formula  symmetry  system  method  ionisation energy [eV]
Y3Sc2Al3O12  Ia-3d  (110) surface  r²SCAN  4.56
YInSe2  R-3m  (0001) surface  r2SCAN+rVV10  4.47
MgAl2O4  P2_1/m  (101) surface  r²SCAN  5.91
Ba2AuBi  Fm-3m  (111) surface  r2SCAN+rVV10  2.90